β-trisilicon tetranitride, tantalum interstitial, in its lowest form at each charge by r2SCAN meta-GGA (remark: not checked against measurements) -> V_rel (q = +2, EF = VBM) 4.1 Å3, ΔV_rel (q = +2, EF = EC) 8.7 Å3